Calculated properties

DD-r²SCAN predicts that Fe_{i} in α-gallium nitride (most stable configuration of each charge state) (remark: not checked against measurements) has a transition level above valence band (+3/+2) of 0.40 eV, a pressure coefficient of the transition level's height above the valence band (+3/+2) of -13 meV/GPa and a pressure coefficient of the transition level's depth below the conduction band (+3/+2) of 51 meV/GPa.

ωB97X-D3(BJ) gives the gas-phase reaction Mo(MeCp)(CO)(NO) + Si(NH2)4 → MoH(NHSi(NH2)3)(MeCp)(CO)(NO) (second reactant: a molecular model of an amino group; surface modeled: silicon nitride) an activation entropy at 298 K and 1 bar (from separated reactants, singlet path) of -171.4 J/(mol K) and a zero-point contribution to the activation enthalpy (from separated reactants, singlet path) of -10.1 kJ/mol.

B2GP-PLYP-D3(BJ)//ωB97X-D3(BJ) gives the electron-induced dipolar dissociation of gaseous SiFCl3 into F⁻ and SiCl3⁺ (remark: not checked against measurements) a thermochemical threshold energy at 0 K of 11.01 eV.

ωB97M(2) with measured sublimation enthalpies gives the reaction Ir(CH2CHCHCH2)Cp(g) + 9 HCOOH(g) → Ir(s) + 18 CO(g) + 29/2 H2(g) (remark: the same calculation in ωB97M-V missed its lab check) a reaction enthalpy at 298 K of 12.90 eV.

HSE predicts that Li_{Zr} in baddeleyite (zirconia) (most stable configuration of each charge state) (remark: not checked against measurements) has a change in formation energy at a hydrostatic volume change of -1.5% (charge -1, Fermi level at the valence band top) of 28 meV, a change in formation energy at a hydrostatic volume change of +1.5% (charge -1, Fermi level at the valence band top) of 10 meV, a change in formation energy at -2% biaxial strain in the (001) plane (charge -1, Fermi level at the valence band top) of 22 meV, a change in formation energy at -1% strain under uniaxial stress along [100] (charge -1, Fermi level at the valence band top) of 80 meV and a change in formation energy at +1% strain under uniaxial stress along [100] (charge -1, Fermi level at the valence band top) of -76 meV.

HSE06 (partly with r²SCAN force constants) + T-matrix and Boltzmann transport predicts that Sn on Mg's site in MgO (Fm-3m) (neutral, 1e20 defects/cm³) (remark: the same calculation in r2SCAN missed its lab check) has a lattice thermal conductivity at 300 K (free paths limited by boundaries to 20 nm) of 15.4 W/(m K), a lattice thermal conductivity at 300 K (free paths limited by boundaries to 100 nm) of 22.5 W/(m K) and a lattice thermal conductivity at 300 K (free paths limited by boundaries to 1000 nm) of 29.0 W/(m K).

PBEsol ΔSCF on r²SCAN+rVV10 geometries gives a surface Hf atom (bonded to 4 O, and to C of the adsorbate; 0.8 Å below the adsorbate-free surface's top heavy atom) beside reacted AlMe3 (split into C2H6Al (on Hf and O) and CH3 (on Hf)) on bare m-HfO2(001) surface (areal coverage of 0.95 per square nanometer) (remark: its lab check passed, but had no case like this; the surface is metastable, as it has a lower form; its calibration, in a metal, may not carry over; other products may be lower; less sure for a transition metal in a compound) a core-level Hf 4f7/2 binding energy (from the vacuum level of the adsorbate-free surface, calibrated to one measured line) of 21.47 eV.

r²SCAN-D4/SMD//B3LYP-D4 with no outer waters gives the aqueous conversion of [Fe(C2H3O2)(H2O)5]²⁺ (octahedral, sextet, ligand bound by 1 carboxyl O) to [Fe(C2H4O2)(OH)(H2O)4]²⁺ (octahedral, sextet, ligand bound by 1 carboxyl O, protonated at carboxyl O) (balanced by liquid water; ligand, in any protonation state: acetate) (remark: not checked against measurements) a standard Gibbs energy change at 25 °C of 1.2 kJ/mol.

r²SCAN predicts that Ca/Ge co-substituted wurtzite GaN with cation-site fractions of 25% Ca and 25% Ge (zero external stress, random alloy modelled by one Ga24Ca12Ge12N48 SQS, no domain walls) (remark: the same calculation in r2SCAN+rVV10 missed its lab check) has a piezoelectric constant d33 of 7.1 pm/V, a piezoelectric constant d31 of -3.2 pm/V, a piezoelectric constant d15 of -2.8 pm/V and a piezoelectric constant d33,f of a clamped film (along c) of 4.39 pm/V.

r²SCAN with half a core hole gives an O atom (of a hydroxyl; neighbours Ga at 2.12 Å (which has 6 O), In at 2.18 Å (6 O), In at 2.33 Å (6 O); H at 0.978 Å; 0.98 Å from the defect) at interstitial H (charge +1; as a hydroxyl; nearest metals In at 2.6 Å, In at 2.8 Å, Ga at 2.8 Å, In at 2.9 Å and Ga at 3.1 Å) in amorphous In-Ga-Zn-O (In:Ga:Zn = 2:1:1) (spectral broadening 1 eV, measured ZnO peak used as the energy calibration standard) (remark: not checked against measurements; a learned potential made the glass) a peak cross-section of the O K-edge absorption (1st of 2 peaks) of 1.04 Mb and a peak cross-section of the O K-edge absorption (2nd of 2 peaks) of 0.97 Mb.

CCSD(T)//PBE0-D3(BJ) gives the gas-phase reaction TaH3Cp2 → TaH3Cp + Cp (remark: not checked against measurements) a reaction enthalpy at 298 K of 478.0 kJ/mol.

r²SCAN predicts that Zn on Ga's site next to interstitial H in InGaZnO4 (P2/m) (Ga and Zn ordered in rows, charge 0, Cs symmetry, local vibrational mode: the 3rd highest of 3, a bend or wag of H across its bond to O) has a share of the mode's kinetic energy (on the defect's H) of 0.91 and a share of the mode's kinetic energy (on an O 0.97 Å from the defect's H) of 0.04.